First-principles data

crystal & space group & method & E_form [eV per atom] \\
\hline
cubic ScAg5 & #216 & PBEsol & -0.07 \\